Simulation summary

beta-gallium sesquioxide, calcium–aluminum complex (Ca$_{Ga}$–Al$_{Ga}$), charge -1, on the Ga site with 6 O at 1.94 to 2.07 Å | r²SCAN (remark: such values missed their lab check, which had only other elements) | Ga 2p binding energy shift relative to defect-free bulk in the initial-state approximation (single atom 2.7 Å from the defect centre): -0.39 eV | Ga 2p binding energy shift relative to defect-free bulk in the initial-state approximation (single atom 4.1 Å from the defect centre): -0.28 eV | Ga 2p binding energy shift relative to defect-free bulk in the initial-state approximation (single atom 4.5 Å from the defect centre): -0.29 eV | Ga 2p binding energy shift relative to defect-free bulk in the initial-state approximation (single atom 4.6 Å from the defect centre): -0.48 eV
CuAu-I ordered In$_{0.5}$Ga$_{0.5}$As, vacancy–tellurium complex (V$_{Ga}$–Te$_{As}$), In and Ga in alternate (001) planes (the real alloy is mostly random), charge -2 | r²SCAN (remark: such values missed their lab check, which had only other elements; one k-point can split like atoms by about 0.3 eV) | Ga 2p binding energy shift relative to defect-free bulk in the initial-state approximation (single atom 3.4 Å from the defect centre): -0.27 eV | initial-state In 3d core-level binding-energy shift relative to the perfect crystal, averaged over 2 atoms 3.4 Å from the defect center: -0.22 eV | initial-state In 3d core-level binding-energy shift relative to the perfect crystal, averaged over 2 atoms 4.2 Å from the defect center: -0.51 eV | initial-state Ga 2p core-level binding-energy shift relative to the perfect crystal, averaged over 2 atoms 4.3 Å from the defect center: -0.61 eV | initial-state In 3d core-level binding-energy shift relative to the perfect crystal, averaged over 2 atoms 4.3 Å from the defect center: -0.52 eV | initial-state In 3d core-level binding-energy shift relative to the perfect crystal, averaged over 2 atoms 5.0 Å from the defect center: -0.56 eV
alpha-gallium mononitride, silicon–scandium complex (Si$_{Ga}$–Sc$_{Ga}$), charge +1 | r²SCAN (remark: such values missed their lab check, which had only other elements) | Ga 2p binding energy shift relative to defect-free bulk in the initial-state approximation (single atom 2.7 Å from the defect centre): 0.53 eV | initial-state Ga 2p core-level binding-energy shift relative to the perfect crystal, averaged over 3 atoms 2.8 Å from the defect center: 0.53 eV | Ga 2p binding energy shift relative to defect-free bulk in the initial-state approximation (single atom 3.5 Å from the defect centre): 0.51 eV | Ga 2p binding energy shift relative to defect-free bulk in the initial-state approximation (single atom 3.6 Å from the defect centre): 0.31 eV | initial-state Ga 2p core-level binding-energy shift relative to the perfect crystal, averaged over 4 atoms 4.2 Å from the defect center: 0.50 eV | Ga 2p binding energy shift relative to defect-free bulk in the initial-state approximation (single atom 4.8 Å from the defect centre): 0.45 eV
zinc-blende gallium monoarsenide in F-43m, tellurium–boron complex (Te$_{As}$–B$_{Ga}$), charge +1 | r²SCAN (remark: such values missed their lab check, which had only other elements; one k-point can split like atoms by about 0.3 eV) | initial-state Ga 2p core-level binding-energy shift relative to the perfect crystal, averaged over 3 atoms 3.4 Å from the defect center: 0.48 eV | initial-state Ga 2p core-level binding-energy shift relative to the perfect crystal, averaged over 6 atoms 4.1 Å from the defect center: 0.30 eV | initial-state Ga 2p core-level binding-energy shift relative to the perfect crystal, averaged over 3 atoms 4.8 Å from the defect center: 0.20 eV